First-principles data

Compound & Space group & Theory & Crystallographic density D_x [g cm⁻³] & Energy relative to competing phases [meV per atom] \\
\hline
HoGa3(BO3)4 & R32 & r²SCAN & 5.30 & 9 \\